Computed values

| formula | space group | system | theory | remark | result |
|---|---|---|---|---|---|
| AgIn₃As₂S₂ | #115 | As-site P, 1 in 8 | hybrid DFT (HSE06) | doubtful: it includes the strain energy of another functional's geometry | energy of substitution 0.0 eV |
| Ag₂TeSeS | #8 | - | PET-OMat-S (machine-learned potential) | - | cell volume per atom 27 Å³/atom |
| Hf3AlN2 | P63/mmc | neutral Al-on-Hf antisite (6-fold site), 48-atom cell | hybrid DFT (HSE06) | - | electronic density of states near the Fermi level (within about 0.4 eV) 0.280 states/eV per atom |
| Al₃PAs₂ | #186 | As-site Si (site 1 of 2), 1 in 16 | r²SCAN+D3(BJ)-ATM | doubtful | energy of substitution 2.4 eV |
| NbMoPt₂Al₄ | #25 | neutral Pt-site vacancy (next to 6 Al, 2 Mo, 2 Nb and 2 Pt), 32-atom cell | DFT (r2SCAN) | - | mean outward NN displacement Δr around the defect -0.060 Å; greatest distance moved by any host atom 1.135 Å |
| (110)-oriented Ti₃Ru surface | #225 | 8.8 Å film | hybrid DFT (HSE06) | - | total magnetic moment per atom 0.8 Bohr magnetons per atom |
| CoNiSi2 | P21 | - | PET-OMat-S (machine-learned potential) | - | enthalpy of formation -0.5 eV atom⁻¹ |
| L12 TiIr₃ | #221 | Ti-site Y, 1 in 8 | HSE12s | - | electronic density of states near the Fermi level (within about 0.4 eV) 0.524 states/eV per atom |
| (100)-oriented CaBe2Ge2-type SrPd₂Sb₂ surface | - | 13.9 Å film | PET-MAD-S 1.6 (machine-learned potential) | - | surface energy σ 0.7 J/m² |
| (010)-oriented FrLi₂As surface | #59 | 17.6 Å film | hybrid DFT (HSE06) | - | mean nearest-neighbour distance 2.810 Å; film thickness (nucleus to nucleus) 16.46 Å; shortest interatomic distance 2.510 Å |
| (110)-oriented TiRuFeAl surface | #216 | 4.2 Å film | DFT (r2SCAN) | doubtful | electronic density of states near the Fermi level (within about 0.2 eV) 0.696 states/eV per atom; electron spin polarization in an energy window around EF -32.89 %; largest local magnetic moment (spin contribution) 2.621 μB |
| (101)-oriented Rb₂PdI₆ surface | #87 | 6.3 Å film | DFT (r2SCAN) | - | ionization potential 5.8 eV |
| Ba3AlN3 | P63/m | (0001) surface, 11.1 Å film | DFT (r2SCAN) | - | mean nearest-neighbour distance 2.188 Å; film thickness (nucleus to nucleus) 8.425 Å; shortest interatomic distance 1.845 Å |
| δ-Sb₂Te | - | - | OFR2 | - | electronic density of states near the Fermi level (within about 0.4 eV) 0.164 states/eV per atom |
| Pt₃TeS₂Se₃ | #8 | 2D sheet, 3 layers | DFT (LDA) | doubtful | conduction band minimum below the vacuum level 4.6 eV |
| VSn₂S₅Se | #8 | 2D sheet, 2 layers | r²SCAN+D3(BJ) | - | total magnetic moment per atom 0.1 Bohr magnetons per atom |
| (110)-oriented Sc₂RuNi surface | #225 | 8.9 Å film | DFT (PBEsol) | - | electronic density of states near the Fermi level (within about 0.2 eV) 0.687 states/eV per atom |
| SnSiGe2 | P-4m2 | - | hybrid DFT (HSE06) | - | computed largest Eg near the Fermi energy 0.353 eV; computed E_gap (HOMO-LUMO) 0.353 eV |
| PuSi | #62 | Si-site Ge, 25% Ge | hybrid DFT (HSE06) | - | electronic density of states near the Fermi level (within about 0.4 eV) 0.323 states/eV per atom; electron spin polarization in an energy window around EF 14.60 %; total spin magnetic moment of the cell 23.64 μB; largest local magnetic moment (spin contribution) 5.086 μB |
| W2Ru6SiGe3 | I4mm | - | DFT (r2SCAN) | - | cell volume per atom 14 Å³/atom |
| MgHf₄N₅ | - | (001)-oriented slab, about 9 Å thick ({100} on the underlying cubic axes), with Zn for the outermost Mg | DFT (r2SCAN) | - | computed electronic band gap 0.0 eV |
| (001)-oriented KMnCl₃ surface | #11 | 8.0 Å film | EV93 | not the ground state | conduction band minimum below the vacuum level 2.9 eV |
| Sr₂AgAuO₄ | #12 | Sr-site Ca, 1 in 6 | DFT (LDA) | doubtful: it includes the strain energy of another functional's geometry | energy of substitution -0.2 eV |
| (100)-oriented ordered Mg₀.₄Cd₀.₆S surface | #119 | 8.2 Å film | HSE12s | - | computed min. direct gap 3.221 eV |
| KNaLaNbO5 | P4/nmm | (100) surface, 11.5 Å film | hybrid DFT (HSE06) | - | mean nearest-neighbour distance 2.086 Å; film thickness (nucleus to nucleus) 12.43 Å; shortest interatomic distance 1.804 Å |
| Mg₃Hf₂ | #166 | neutral interstitial Mg, 35-atom cell, Mg-rich | PET-MAD-S 1.6 (machine-learned potential) | - | energy of formation 2.4 eV |
| (100)-oriented Cs₂IrClBr₅ surface | #107 | 11.0 Å film | DFT (LDA) | - | work function 6.0 eV |
| Mg₂RuGa | #194 | - | optB88-vdW | - | electronic density of states near the Fermi level (within about 0.2 eV) 0.511 states/eV per atom |
| CuCd2GaTe4 | I-42m | neutral Cd vacancy, 32-atom cell | DFT (r2SCAN) | - | mean outward NN displacement Δr around the defect -0.232 Å; greatest distance moved by any host atom 0.232 Å |
| (010)-oriented Ru₅Rh surface | #8 | 6.7 Å film | DFT (r2SCAN) | - | work function 4.5 eV |
| Li₂NbVSe₄ | #187 | Li-site Na, 1 in 8 | MACE-MPA-0 (machine-learned potential) | - | energy of substitution 0.3 eV |
| U₂O₂Te | #139 | - | SevenNet-0 (machine-learned potential) | - | cell volume per atom 19 Å³/atom |